First-principles data

According to HSE06, an In_Ge center (next to 1 C) in monoclinic SnGe₄C (Cm, monoclinic) (4.17% In doping) has a density of states within about 0.4 eV of the Fermi level of 0.082 states/eV per atom. At the LDA level, monoclinic Pt₇Ag₅(001) (C2/m, monoclinic) (d_slab = 13.7 Å) shows a work function of 5.75 eV.